Compound & Symmetry & Functional & Remark & Formation energy from the elements [eV per atom] \\
\hline
ScAlBN$_3$ & P3m1 & PBEsol & - & -1.01 \\
Mn$_2$Co$_4$SnSb & R-3m & r²SCAN & doubtful: it includes the strain energy of another functional's geometry & -0.18 \\